First-principles data

Crystal	Case	Method	Remark	Result
gaseous CF2Cl	name: chlorodifluoromethyl radical	PBE0-D3(BJ)//ωB97X-D3(BJ)	this method's mean absolute error is over its lab check's limit	adiabatic electron affinity 1.80 eV
gaseous WCl4(OiPr)	name: tetrachloro(isopropoxo)tungsten	ωB97M-V//ωB97X-D3(BJ)	not checked against measurements	adiabatic electron affinity 2.93 eV
gaseous GeCl(py)	name: chloro(pyridine)germanium	ωB97M-V//ωB97X-D3(BJ)	not checked against measurements; spin-contaminated	adiabatic electron affinity 0.89 eV
gaseous Fe(C6H6)	name: (benzene)iron	CCSD(T)//ωB97X-D3(BJ)	not checked against measurements; a ground state's spin is unsure	adiabatic electron affinity 0.50 eV; anion vertical detachment energy 0.56 eV
gaseous Si(nPr)F3	name: trifluoro(propyl)silane	ωB97M-V//ωB97X-D3(BJ)	the ion is at best metastable; a dipole-bound anion wouldn't show in this basis	adiabatic electron affinity -0.91 eV
gaseous Ru(CO)	name: carbonylruthenium	ωB97M-V//ωB97X-D3(BJ)	not checked against measurements; unsure, as CCSD(T) disagrees	adiabatic electron affinity 0.92 eV
gaseous SbClBr	name: bromochloroantimony	ωB97M-V//ωB97X-D3(BJ)	not checked against measurements; a ground state's spin is unsure	adiabatic electron affinity 1.88 eV; anion vertical detachment energy 3.57 eV
gaseous HfCp(OH)3	name: (cyclopentadienyl)trihydroxohafnium	B2GP-PLYP-D3(BJ)//ωB97X-D3(BJ)	not checked against measurements; the ion is at best metastable	adiabatic electron affinity -0.80 eV; anion vertical detachment energy 1.04 eV
gaseous ZrCpCl	name: chloro(cyclopentadienyl)zirconium	ωB97M-V//ωB97X-D3(BJ)	not checked against measurements; a ground state's spin is unsure	adiabatic electron affinity 0.68 eV; anion vertical detachment energy 0.71 eV
gaseous BS	name: boron monosulfide	PBE0-D3(BJ)//ωB97X-D3(BJ)	this method's mean absolute error is over its lab check's limit	adiabatic electron affinity 2.17 eV
gaseous MoF3	name: molybdenum trifluoride	PBE0-D3(BJ)//ωB97X-D3(BJ)	not checked against measurements; a ground state's spin is unsure	adiabatic electron affinity 1.20 eV; anion vertical detachment energy 2.31 eV
gaseous ZnMe(OSiMe3)	name: methyl(trimethylsiloxo)zinc	PBE0-D3(BJ)//ωB97X-D3(BJ)	not checked against measurements; the ion is at best metastable	adiabatic electron affinity -0.03 eV; anion vertical detachment energy 1.13 eV